Relaxed structures from a DFT study of SiH2I adsorbed on Si-terminated TaSi2(10-12) precovered with 7.9 CH3 per nm²

They can include metastable forms and reference structures, such as a clean host or a free molecule. Learned potentials proposed many of the starting structures, and made any amorphous part.

A slab (C12H38ISi61Ta27), relaxed in rev-vdW-DF2 with the first 45 atoms held:
139
Lattice="14.3049 0 0 -4.6427 10.6756 0 0 0 25" pbc="T T F"
Si 10.787 1.638 6
Si 6.519 2.264 6.038
Si -0.298 5.197 6
Si 9.74 5.822 6.038
Si 2.923 8.755 6
Si -1.344 9.381 6.038
Si 13.721 0.529 6.488
Si 2.636 4.087 6.488
Si 5.857 7.646 6.488
Ta 8.317 0.564 6.88
Si 4.068 1.101 6.86
Ta 11.538 4.123 6.88
Si 7.289 4.66 6.86
Ta 0.454 7.681 6.88
Si 10.509 8.218 6.86
Ta 0.257 3.004 7.31
Ta 3.478 6.563 7.31
Ta 6.698 10.121 7.31
Ta 1.67 0.107 7.74
Ta 4.891 3.665 7.74
Ta 8.112 7.224 7.74
Si 9.069 3.049 7.759
Si -2.015 6.607 7.759
Si 1.205 10.166 7.759
Si 12.182 1.921 8.132
Si 1.098 5.48 8.132
Si 4.319 9.038 8.132
Si 6.761 2.045 8.581
Si 2.493 2.671 8.62
Si 9.981 5.604 8.581
Si 5.714 6.229 8.62
Si -1.103 9.162 8.581
Si 8.935 9.788 8.62
Si 9.695 0.936 9.069
Si -1.389 4.494 9.069
Si 1.831 8.053 9.069
Si 0.042 1.508 9.442
Si 3.263 5.067 9.442
Si 6.483 8.625 9.442
Ta 4.291 0.971 9.461
Ta 7.512 4.53 9.461
Ta 10.733 8.088 9.461
Ta 10.536 3.411 9.891
Ta -0.548 6.97 9.891
Ta 2.672 10.528 9.891
Si 5.032 3.471 10.265
Ta 0.861 4.086 10.309
Si 8.261 7.015 10.342
Ta 4.082 7.619 10.299
Si -2.821 10.557 10.287
Ta 11.944 0.517 10.363
Si 8.2 2.319 10.658
Si 11.433 5.862 10.655
Si 0.33 9.422 10.686
Si 6.01 6.055 11.154
Si 1.681 6.649 11.153
Si 4.936 10.19 11.161
Si 2.677 2.506 11.265
Si 12.766 3.07 11.271
Si 9.142 9.58 11.281
Si 5.668 1.388 11.708
Si 8.869 4.934 11.69
Si -2.178 8.494 11.82
Ta 0.323 1.39 11.971
Ta 3.556 5.01 11.98
Ta 6.694 8.493 12.1
Si 10.341 1.922 12.16
Si -0.756 5.553 12.186
Si 2.488 9.05 12.191
Ta 3.316 0.266 12.28
Ta 6.497 3.775 12.277
Ta 9.866 7.329 12.318
Ta 7.927 0.86 12.746
Ta 11.1 4.489 12.789
Si 1.19 4.155 12.911
Si 4.237 7.399 12.905
Ta 0.113 8.055 12.91
Si 12.263 0.364 13.062
Si 4.166 2.752 13.199
Si -3.633 9.917 13.273
Si 8.732 3.225 13.52
Si 0.94 10.423 13.518
Si 5.889 5.779 13.736
Si 4.817 9.625 13.738
Si 2.045 6.46 13.755
Si -2.271 6.793 13.77
H 11.916 2.943 14.113
Si 7.973 7.476 14.133
H 9.689 7.576 14.15
Si 0.05 2.576 14.287
H 7.9 5.984 14.4
H -1.497 4.527 14.521
C 12.71 3.449 14.724
H 7.609 0.925 14.825
H 10.394 4.819 14.836
C 11.885 0.557 14.949
C 6.55 0.512 14.98
C 9.584 4.048 15.02
H 10.949 1.108 15.127
C 3.897 2.523 15.084
C 0.213 8.264 15.224
C -3.443 9.871 15.166
H 6.023 1.349 15.443
H 3.683 1.489 15.386
H 3.061 3.157 15.395
H 7.141 10.229 15.376
H -2.48 10.342 15.424
H 12.696 1.049 15.496
H 4.795 2.867 15.618
H 8.844 4.654 15.566
C 5.555 5.718 15.621
C 2.203 5.971 15.6
H 1.179 8.597 15.629
H -3.48 8.875 15.607
H -0.545 8.993 15.56
C 4.668 9.361 15.639
H -4.24 10.468 15.625
H 10.017 3.291 15.688
H 2.875 5.117 15.722
C -2.365 6.694 15.694
H -0.008 7.321 15.732
H 2.075 10.399 15.726
H 12.399 3.351 15.774
H 4.789 4.95 15.781
H 3.736 8.815 15.853
H 1.211 5.69 15.983
H 10.906 6.467 15.991
H 5.509 8.782 16.043
C 0.724 2.363 16.06
H 6.472 5.403 16.141
H -1.713 5.891 16.071
H 5.207 6.654 16.072
H 1.633 1.768 16.157
H 2.58 6.803 16.213
H -2.059 7.615 16.2
H 4.634 10.327 16.164
H 0.902 3.361 16.494
H -0.058 1.883 16.671
I 8.175 7.979 16.677

A slab (C12H38ISi61Ta27), relaxed in rev-vdW-DF2 with the first 45 atoms held:
139
Lattice="14.3049 0 0 -4.6427 10.6756 0 0 0 25" pbc="T T F"
Si 10.787 1.638 6
Si 6.519 2.264 6.038
Si -0.298 5.197 6
Si 9.74 5.822 6.038
Si 2.923 8.755 6
Si -1.344 9.381 6.038
Si 13.721 0.529 6.488
Si 2.636 4.087 6.488
Si 5.857 7.646 6.488
Ta 8.317 0.564 6.88
Si 4.068 1.101 6.86
Ta 11.538 4.123 6.88
Si 7.289 4.66 6.86
Ta 0.454 7.681 6.88
Si 10.509 8.218 6.86
Ta 0.257 3.004 7.31
Ta 3.478 6.563 7.31
Ta 6.698 10.121 7.31
Ta 1.67 0.107 7.74
Ta 4.891 3.665 7.74
Ta 8.112 7.224 7.74
Si 9.069 3.049 7.759
Si -2.015 6.607 7.759
Si 1.205 10.166 7.759
Si 12.182 1.921 8.132
Si 1.098 5.48 8.132
Si 4.319 9.038 8.132
Si 6.761 2.045 8.581
Si 2.493 2.671 8.62
Si 9.981 5.604 8.581
Si 5.714 6.229 8.62
Si -1.103 9.162 8.581
Si 8.935 9.788 8.62
Si 9.695 0.936 9.069
Si -1.389 4.494 9.069
Si 1.831 8.053 9.069
Si 0.042 1.508 9.442
Si 3.263 5.067 9.442
Si 6.483 8.625 9.442
Ta 4.291 0.971 9.461
Ta 7.512 4.53 9.461
Ta 10.733 8.088 9.461
Ta 10.536 3.411 9.891
Ta -0.548 6.97 9.891
Ta 2.672 10.528 9.891
Si 5.068 3.468 10.3
Ta 0.867 4.088 10.269
Ta 4.073 7.612 10.291
Si -2.844 10.555 10.285
Ta 11.957 0.536 10.401
Si 8.251 7.001 10.352
Si 8.147 2.316 10.67
Si 11.418 5.861 10.685
Si 0.312 9.417 10.677
Si 12.811 3.111 11.083
Si 6.005 6.01 11.118
Si 1.683 6.634 11.139
Si 2.701 2.496 11.207
Si 4.968 10.184 11.196
Si 9.062 9.612 11.391
Si 5.658 1.4 11.738
Si 8.851 4.915 11.795
Si -2.21 8.478 11.85
Ta 0.352 1.47 11.956
Ta 3.532 4.986 11.991
Si 10.252 1.889 12.063
Ta 6.63 8.359 12.114
Si -0.727 5.517 12.241
Si 2.434 9.053 12.15
Ta 3.309 0.255 12.263
Ta 9.829 7.341 12.336
Ta 6.465 3.789 12.453
Ta 7.927 0.841 12.746
Si 1.172 4.007 12.826
Ta 11.233 4.325 12.771
Si 4.096 7.434 12.883
Ta 0.08 8.018 12.886
Si 12.319 1.302 13.161
Si 4.042 2.721 13.233
Si -3.623 9.972 13.27
Si 0.916 10.375 13.492
Si 8.706 3.153 13.719
Si 5.768 5.964 13.676
Si 1.915 6.34 13.728
Si -2.315 6.705 13.764
Si 4.784 9.582 13.775
Si -0.844 3.327 13.91
Si 7.966 7.417 14.189
H 9.678 7.561 14.18
H 7.98 5.972 14.585
H 6.11 3.43 14.678
H 7.537 0.849 14.831
H 11.045 4.202 14.823
H 7.253 10.151 14.819
C 11.935 0.571 14.875
C 7.189 3.558 14.947
C 6.475 0.443 14.977
C 9.998 3.789 15.014
C 3.535 2.355 15.062
H 2.498 2.691 15.205
C 0.181 8.207 15.203
C -3.425 10.018 15.164
H 10.972 0.925 15.271
H 3.582 1.289 15.327
H 5.915 1.262 15.438
H -2.342 9.979 15.375
H 0.845 0.311 15.527
H 7.309 4.496 15.493
H 12.733 0.833 15.582
H 7.37 2.724 15.643
H 9.529 4.585 15.608
C 2.097 5.856 15.569
C 5.332 5.97 15.551
H 1.165 8.496 15.604
H -0.538 8.968 15.55
H 10.222 2.929 15.666
H 2.742 4.979 15.687
C -2.459 6.694 15.674
H -0.083 7.276 15.715
H -3.917 9.216 15.722
C 4.634 9.399 15.689
H 1.991 10.323 15.717
H 4.178 2.91 15.767
C -0.545 3.205 15.793
H 4.827 5.023 15.785
H 4.65 6.792 15.79
H 10.82 6.405 15.939
H 3.714 8.847 15.94
H 0.214 2.45 16.048
H 1.105 5.619 15.974
H -1.769 5.95 16.103
H -2.249 7.661 16.143
H 5.491 8.866 16.121
H -0.193 4.174 16.172
H 6.207 6.067 16.205
H 2.503 6.683 16.17
H 4.577 10.391 16.16
H 12.829 2.957 16.325
I 8.143 8.077 16.726

A slab (C12H38ISi61Ta27), relaxed in rev-vdW-DF2 with the first 45 atoms held:
139
Lattice="14.3049 0 0 -4.6427 10.6756 0 0 0 25" pbc="T T F"
Si 10.787 1.638 6
Si 6.519 2.264 6.038
Si -0.298 5.197 6
Si 9.74 5.822 6.038
Si 2.923 8.755 6
Si -1.344 9.381 6.038
Si 13.721 0.529 6.488
Si 2.636 4.087 6.488
Si 5.857 7.646 6.488
Ta 8.317 0.564 6.88
Si 4.068 1.101 6.86
Ta 11.538 4.123 6.88
Si 7.289 4.66 6.86
Ta 0.454 7.681 6.88
Si 10.509 8.218 6.86
Ta 0.257 3.004 7.31
Ta 3.478 6.563 7.31
Ta 6.698 10.121 7.31
Ta 1.67 0.107 7.74
Ta 4.891 3.665 7.74
Ta 8.112 7.224 7.74
Si 9.069 3.049 7.759
Si -2.015 6.607 7.759
Si 1.205 10.166 7.759
Si 12.182 1.921 8.132
Si 1.098 5.48 8.132
Si 4.319 9.038 8.132
Si 6.761 2.045 8.581
Si 2.493 2.671 8.62
Si 9.981 5.604 8.581
Si 5.714 6.229 8.62
Si -1.103 9.162 8.581
Si 8.935 9.788 8.62
Si 9.695 0.936 9.069
Si -1.389 4.494 9.069
Si 1.831 8.053 9.069
Si 0.042 1.508 9.442
Si 3.263 5.067 9.442
Si 6.483 8.625 9.442
Ta 4.291 0.971 9.461
Ta 7.512 4.53 9.461
Ta 10.733 8.088 9.461
Ta 10.536 3.411 9.891
Ta -0.548 6.97 9.891
Ta 2.672 10.528 9.891
Si 5.038 3.471 10.258
Ta 0.863 4.093 10.27
Si 8.261 7.002 10.348
Ta 4.075 7.613 10.296
Si -2.839 10.56 10.284
Ta 11.965 0.55 10.411
Si 8.177 2.324 10.649
Si 11.425 5.843 10.716
Si 0.323 9.413 10.682
Si 12.789 3.137 11.116
Si 6 6.037 11.137
Si 1.685 6.644 11.142
Si 2.7 2.498 11.216
Si 4.977 10.212 11.203
Si 9.078 9.618 11.371
Si 5.655 1.383 11.69
Si 8.892 4.942 11.85
Ta 0.343 1.476 11.943
Si -2.184 8.48 11.865
Ta 3.541 4.991 11.97
Ta 6.659 8.392 12.104
Si 10.237 1.967 12.152
Si 2.483 9.047 12.183
Ta 3.309 0.263 12.267
Ta 6.486 3.756 12.272
Si -0.698 5.536 12.327
Ta 9.831 7.36 12.338
Ta 7.899 0.874 12.73
Si 1.209 3.997 12.81
Ta 11.247 4.357 12.939
Si 4.18 7.372 12.9
Ta 0.126 8.047 12.905
Si 12.319 1.27 13.179
Si 4.118 2.733 13.194
Si -3.637 9.988 13.268
Si 0.928 10.423 13.493
Si 8.661 3.239 13.706
Si 5.845 5.77 13.718
Si 1.927 6.315 13.72
Si 4.761 9.563 13.743
Si -2.329 6.804 13.786
Si -0.777 3.259 13.902
Si 7.948 7.394 14.181
H 9.645 7.556 14.185
H 7.94 5.918 14.503
H 7.561 0.931 14.811
C 11.904 0.556 14.895
H 7.205 10.137 14.87
C 6.485 0.566 14.954
C 3.62 2.365 15.023
H 2.625 2.796 15.201
C 11.169 4.233 15.22
C 0.363 8.293 15.208
C -3.573 10.148 15.166
H 10.941 0.948 15.256
H 3.57 1.293 15.264
H 5.959 1.442 15.344
H 0.627 0.444 15.423
H -2.512 10.185 15.463
H 12.687 0.824 15.617
H 10.956 3.211 15.57
C 8.298 3.445 15.582
H 10.343 4.876 15.55
C 5.461 5.72 15.595
C 2.156 5.859 15.564
H 1.38 8.527 15.556
H -0.293 9.095 15.588
H 4.331 2.838 15.718
C -0.29 3.117 15.742
H 7.234 3.21 15.727
H 2.723 4.928 15.666
H 4.743 4.904 15.745
C -2.398 7.13 15.664
H 0.07 7.38 15.736
C 4.58 9.365 15.65
H 10.228 9.365 15.741
H 0.615 2.502 15.848
H 12.048 4.572 15.777
H 1.959 10.496 15.752
H -2.152 8.163 15.917
H 3.653 8.817 15.88
H 8.485 4.451 15.977
H 1.177 5.725 16.043
H 5.027 6.643 15.998
H 10.895 6.907 16.027
H -0.063 4.118 16.137
H 2.684 6.654 16.109
H 5.431 8.815 16.076
H 4.533 10.348 16.141
H 8.892 2.73 16.173
H 6.372 5.49 16.162
H -1.693 6.48 16.2
H -1.087 2.691 16.366
I 8.071 7.983 16.716

A slab (C12H38ISi61Ta27), relaxed in rev-vdW-DF2 with the first 45 atoms held:
139
Lattice="14.3049 0 0 -4.6427 10.6756 0 0 0 25" pbc="T T F"
Si 10.787 1.638 6
Si 6.519 2.264 6.038
Si -0.298 5.197 6
Si 9.74 5.822 6.038
Si 2.923 8.755 6
Si -1.344 9.381 6.038
Si 13.721 0.529 6.488
Si 2.636 4.087 6.488
Si 5.857 7.646 6.488
Ta 8.317 0.564 6.88
Si 4.068 1.101 6.86
Ta 11.538 4.123 6.88
Si 7.289 4.66 6.86
Ta 0.454 7.681 6.88
Si 10.509 8.218 6.86
Ta 0.257 3.004 7.31
Ta 3.478 6.563 7.31
Ta 6.698 10.121 7.31
Ta 1.67 0.107 7.74
Ta 4.891 3.665 7.74
Ta 8.112 7.224 7.74
Si 9.069 3.049 7.759
Si -2.015 6.607 7.759
Si 1.205 10.166 7.759
Si 12.182 1.921 8.132
Si 1.098 5.48 8.132
Si 4.319 9.038 8.132
Si 6.761 2.045 8.581
Si 2.493 2.671 8.62
Si 9.981 5.604 8.581
Si 5.714 6.229 8.62
Si -1.103 9.162 8.581
Si 8.935 9.788 8.62
Si 9.695 0.936 9.069
Si -1.389 4.494 9.069
Si 1.831 8.053 9.069
Si 0.042 1.508 9.442
Si 3.263 5.067 9.442
Si 6.483 8.625 9.442
Ta 4.291 0.971 9.461
Ta 7.512 4.53 9.461
Ta 10.733 8.088 9.461
Ta 10.536 3.411 9.891
Ta -0.548 6.97 9.891
Ta 2.672 10.528 9.891
Ta 11.944 0.494 10.297
Si 5.037 3.483 10.316
Ta 0.856 4.041 10.291
Si 8.289 7 10.313
Ta 4.075 7.632 10.32
Si -2.837 10.548 10.296
Si 8.142 2.334 10.672
Si 11.403 5.869 10.681
Si 0.33 9.408 10.678
Si 5.993 6.07 11.119
Si 12.793 3.081 11.19
Si 1.703 6.657 11.164
Si 9.121 9.556 11.207
Si 4.95 10.214 11.161
Si 2.665 2.441 11.265
Si 5.704 1.369 11.677
Si 8.846 4.919 11.78
Si -2.199 8.449 11.784
Ta 0.26 1.339 12.019
Ta 6.74 8.561 11.974
Si 10.208 1.923 12.08
Ta 3.535 4.979 12.153
Si 2.49 9.012 12.193
Ta 3.34 0.207 12.283
Si -0.742 5.513 12.274
Ta 6.494 3.818 12.412
Ta 9.783 7.317 12.401
Ta 7.929 0.845 12.74
Ta 11.113 4.399 12.736
Si 1.158 4.071 12.841
Ta 0.091 8.044 12.897
Si 4.308 7.505 12.951
Si 12.23 1.968 13.26
Si 4.183 2.614 13.257
Si 7.462 6.409 13.273
Si -3.665 9.797 13.301
Si 0.98 10.399 13.506
Si 7.911 10.307 13.602
Si 8.753 3.181 13.688
Si 4.975 9.723 13.749
Si 1.843 6.311 13.771
Si -2.26 6.697 13.753
H 3.735 4.778 13.989
Si 5.353 5.495 14.011
H 0.521 1.68 14.065
C 0.851 2.759 14.201
H 6.071 3.804 14.217
H 9.507 7.336 14.613
H 1.792 2.641 14.741
H 7.677 0.868 14.798
H 11.522 4.043 14.83
C 8.579 6.712 14.809
C 11.915 2.982 14.882
H 0.116 3.186 14.89
C 6.633 0.423 14.973
C 3.957 2.376 15.171
C 0.252 8.288 15.226
H -2.087 9.494 15.224
C -3.127 9.838 15.153
H 8.914 5.82 15.345
H 3.586 1.375 15.438
H 11.141 2.42 15.422
H 6.127 1.212 15.533
H 12.788 3.079 15.54
H 7.978 7.352 15.474
C 8.097 10.403 15.526
H 1.465 0.186 15.553
H 3.292 3.13 15.611
C 8.768 3.34 15.62
C 1.826 5.745 15.611
H 1.275 8.479 15.582
H -0.358 9.125 15.607
H 2.203 10.257 15.644
H 4.926 2.532 15.659
C -2.32 6.502 15.67
C 4.973 9.447 15.656
H 13.539 0.425 15.812
H 2.462 4.869 15.774
H -0.082 7.398 15.765
H -3.743 9.19 15.792
H 7.776 3.686 15.947
H 0.793 5.49 15.895
H 4.026 8.964 15.941
H 11.803 0.088 15.972
H 9.527 4.013 16.041
H -1.523 5.81 15.984
H 11.021 6.068 15.973
H 5.787 8.785 15.979
H 8.322 9.423 15.971
H 8.934 2.34 16.055
H -2.179 7.443 16.217
H 5.046 10.403 16.198
H 2.171 6.538 16.288
I 5.359 5.635 16.555

A slab (C12H36Si60Ta27), relaxed in rev-vdW-DF2 with the first 45 atoms held:
135
Lattice="14.3049 0 0 -4.6427 10.6756 0 0 0 25" pbc="T T F"
Si 10.787 1.638 6
Si 6.519 2.264 6.038
Si -0.298 5.197 6
Si 9.74 5.822 6.038
Si 2.923 8.755 6
Si -1.344 9.381 6.038
Si 13.721 0.529 6.488
Si 2.636 4.087 6.488
Si 5.857 7.646 6.488
Ta 8.317 0.564 6.88
Si 4.068 1.101 6.86
Ta 11.538 4.123 6.88
Si 7.289 4.66 6.86
Ta 0.454 7.681 6.88
Si 10.509 8.218 6.86
Ta 0.257 3.004 7.31
Ta 3.478 6.563 7.31
Ta 6.698 10.121 7.31
Ta 1.67 0.107 7.74
Ta 4.891 3.665 7.74
Ta 8.112 7.224 7.74
Si 9.069 3.049 7.759
Si -2.015 6.607 7.759
Si 1.205 10.166 7.759
Si 12.182 1.921 8.132
Si 1.098 5.48 8.132
Si 4.319 9.038 8.132
Si 6.761 2.045 8.581
Si 2.493 2.671 8.62
Si 9.981 5.604 8.581
Si 5.714 6.229 8.62
Si -1.103 9.162 8.581
Si 8.935 9.788 8.62
Si 9.695 0.936 9.069
Si -1.389 4.494 9.069
Si 1.831 8.053 9.069
Si 0.042 1.508 9.442
Si 3.263 5.067 9.442
Si 6.483 8.625 9.442
Ta 4.291 0.971 9.461
Ta 7.512 4.53 9.461
Ta 10.733 8.088 9.461
Ta 10.536 3.411 9.891
Ta -0.548 6.97 9.891
Ta 2.672 10.528 9.891
Ta 11.94 0.504 10.283
Si 5.035 3.446 10.281
Ta 0.868 4.059 10.336
Si 8.294 7.016 10.318
Ta 4.067 7.643 10.274
Si -2.822 10.54 10.314
Si 8.13 2.328 10.666
Si 11.4 5.871 10.687
Si 0.316 9.418 10.708
Si 12.799 3.09 11.211
Si 5.919 6.062 11.174
Si 1.702 6.652 11.15
Si 9.117 9.556 11.155
Si 4.958 10.221 11.164
Si 2.663 2.441 11.316
Si 5.634 1.375 11.741
Si 8.866 4.943 11.745
Si -2.161 8.432 11.76
Ta 3.565 4.985 11.948
Ta 0.238 1.322 12.001
Ta 6.743 8.555 11.993
Si 10.209 1.916 12.071
Si -0.764 5.484 12.246
Si 2.538 9.004 12.206
Ta 6.508 3.83 12.316
Ta 3.298 0.191 12.394
Ta 9.758 7.339 12.432
Ta 11.104 4.392 12.745
Ta 7.906 0.86 12.751
Si 1.259 4.25 12.93
Si 4.372 7.446 12.863
Ta 0.143 7.968 12.918
Si 7.395 6.285 13.212
Si -3.661 9.779 13.247
Si 12.219 1.913 13.258
Si 4.216 2.788 13.28
Si 0.973 10.358 13.524
Si 8.041 10.248 13.628
Si 8.746 3.196 13.663
Si 4.996 9.773 13.719
Si 2.222 6.468 13.774
Si -2.277 6.694 13.756
H 0.42 1.954 14.075
C 0.936 2.937 14.293
H 3.012 0.194 14.562
H 9.32 7.345 14.623
H 7.623 0.86 14.836
H 1.88 2.66 14.772
H 11.584 4.035 14.821
C 8.413 6.678 14.804
C -2.581 10.273 14.774
C 11.934 2.956 14.871
C 6.587 0.401 15.009
H 0.288 3.4 15.05
C 4.216 2.807 15.213
C 0.26 8.08 15.232
H 1.472 0.28 15.403
H 11.155 2.424 15.434
H 8.769 5.824 15.386
H 7.77 7.324 15.422
H -2.233 9.423 15.372
H 6.042 1.186 15.54
H 12.833 3.026 15.497
H 5.228 3.109 15.533
C 8.316 10.295 15.547
C 8.731 3.382 15.599
H 3.539 3.597 15.562
C 2.661 6.117 15.611
H 1.213 8.462 15.623
H -0.519 8.749 15.632
C 5.01 9.359 15.603
H 3.949 1.863 15.708
H 3.668 5.681 15.657
C -2.38 6.538 15.676
H 0.115 7.102 15.714
H 2.168 10.252 15.699
H 13.597 0.472 15.823
H 7.741 3.754 15.905
H 10.95 6.11 15.95
H 5.791 8.627 15.857
H 4.038 8.92 15.875
H 8.803 9.376 15.909
H 8.857 2.379 16.037
H 9.501 4.036 16.028
H -1.591 5.86 16.038
H 1.945 5.422 16.081
H 7.361 10.406 16.077
H 2.657 7.041 16.206
H -2.261 7.49 16.211
H 5.152 10.265 16.213
